{"compound": "wurtzite ZnO", "space_group": "P63mc", "system": "N on O's site next to N on O's site, charge -1, spin 1/2, about Cs symmetry, nucleus: O with 4 Zn at 1.96 to 2.02 Å, 3.22 Å from the atom with the most spin, mean of 2 alike", "method": "r2SCAN on HSE06 geometries", "remark": "in a test radical the isotropic part was over 25% off the all-electron value", "a_iso(¹⁷O) [MHz]": -6.43, "b(¹⁷O) in A∥ = a + 2b [MHz]": -3.32}
{"compound": "alpha-Al2O3", "space_group": "R-3c", "system": "C(Al)-H(i) complex, charge +1, spin 1/2, about C1 symmetry, nucleus: O with 1 C at 1.39 Å and 3 Al at 1.95 to 2.22 Å, 1.39 Å from the atom with the most spin", "method": "PBEsol on HSE06 geometries", "remark": "this charge is never the stable one", "a_iso(¹⁷O) [MHz]": -10.5, "b(¹⁷O) in A∥ = a + 2b [MHz]": -13.9, "¹⁷O quadrupolar coupling constant CQ [MHz]": -8.43, "N↑ − N↓ in the atom's Voronoi cell [electrons]": 0.076}
{"compound": "monoclinic ZrO2", "space_group": "P21/c", "system": "interstitial Zr, charge +3, spin 1/2, about C1 symmetry, nucleus: O with 4 Zr at 2.07 to 2.30 Å, 4.02 Å from the atom with the most spin", "method": "DD-PBE0 on HSE06 geometries", "a_iso(¹⁷O) [MHz]": -0.59, "b(¹⁷O) in A∥ = a + 2b [MHz]": -2.23, "¹⁷O quadrupolar coupling constant CQ [MHz]": 0.75, "N↑ − N↓ in the atom's Voronoi cell [electrons]": 0.017}
{"compound": "quartz (SiO2)", "space_group": "P3221", "system": "Sn(Si)-V(O) complex, charge -1, spin 1/2, about C1 symmetry, nucleus: O with 2 Si at 1.61 to 1.64 Å, 3.66 Å from the atom with the most spin", "method": "HSE", "a_iso(¹⁷O) [MHz]": -26.1, "b(¹⁷O) in A∥ = a + 2b [MHz]": -3.25, "¹⁷O quadrupolar coupling constant CQ [MHz]": -5.18, "asymmetry of the EFG tensor": 0.27, "N↑ − N↓ in the atom's Voronoi cell [electrons]": 0.019, "site-projected net spin of s character (PAW sphere) [electrons]": 0.003}
{"compound": "rutile GeO2", "system": "V(Ge), charge 0, spin 1, about Cs symmetry, nucleus: O with 1 O at 1.23 Å and 2 Ge at 2.13 to 2.17 Å, 1.23 Å from the atom with the most spin", "method": "DD-PBE0 on HSE06 geometries", "remark": "a lower, rearranged state exists; the state is in doubt; the ground state is unsure", "a_iso(¹⁷O) [MHz]": -20.9, "b(¹⁷O) in A∥ = a + 2b [MHz]": 23.3, "¹⁷O quadrupolar coupling constant CQ [MHz]": -12.3, "N↑ − N↓ in the atom's Voronoi cell [electrons]": 0.489}
{"compound": "InGaZnO4", "space_group": "P2/m", "system": "Hf(In)-O(i) complex, Ga and Zn ordered in rows, charge +2, spin 1/2, on the In site with 6 O at a mean 2.19 Å, about Cs symmetry, nucleus: O with 1 Zn at 2.00 Å and 3 In at 2.14 to 2.18 Å, 3.95 Å from the atom with the most spin, mean of 2 alike", "method": "HSE", "a_iso(¹⁷O) [MHz]": -3.13, "b(¹⁷O) in A∥ = a + 2b [MHz]": -3.24, "¹⁷O quadrupolar coupling constant CQ [MHz]": 0.94, "asymmetry of the EFG tensor": 0.60, "N↑ − N↓ in the atom's Voronoi cell [electrons]": 0.018, "site-projected net spin of s character (PAW sphere) [electrons]": 0.001}
{"compound": "monoclinic HfO2", "space_group": "P21/c", "system": "N on O's site next to interstitial H, charge -1, spin 1/2, on the O site with 3 Hf at a mean 2.08 Å, about C1 symmetry, nucleus: O with 4 Hf at 2.11 to 2.26 Å, 2.2 Å from the atom with the most spin", "method": "PBEsol on HSE06 geometries", "remark": "this charge is never the stable one", "a_iso(¹⁷O) [MHz]": 0.70, "b(¹⁷O) in A∥ = a + 2b [MHz]": -4.77, "¹⁷O quadrupolar coupling constant CQ [MHz]": -0.32, "N↑ − N↓ in the atom's Voronoi cell [electrons]": 0.066}
{"compound": "beta-Ga2O3", "system": "Ni(Ga), charge -1, spin 1, on the Ga site with 6 O at a mean 2.00 Å, about Cs symmetry, nucleus: O with 2 Ga at 1.80 to 1.90 Å and 1 Ni at 2.03 Å, 2.03 Å from the atom with the most spin, mean of 2 alike", "method": "PBEsol on HSE06 geometries", "a_iso(¹⁷O) [MHz]": -25.8, "b(¹⁷O) in A∥ = a + 2b [MHz]": -6.19, "¹⁷O quadrupolar coupling constant CQ [MHz]": 4.73, "N↑ − N↓ in the atom's Voronoi cell [electrons]": 0.069}